First-principles data

According to MACE-MPA-0 (machine-learned potential), CoAgNi4Al8 [P2/m] has a Voigt–Reuss–Hill shear modulus of 71.75 GPa, a Young's modulus (Voigt–Reuss–Hill average) of 182.2 GPa, a Hill-averaged Poisson ratio of 0.269, an aggregate compressional wave velocity V$_P$ of 6.545 km/s, a S-wave velocity of the polycrystalline material of 3.677 km/s and a Debye characteristic temperature from elastic data of 507.9 K.

According to OFR2, spinel Al$_2$CdO$_4$ (at a pressure of 4 GPa) has a mean atomic volume of 10.3 Å^3/atom.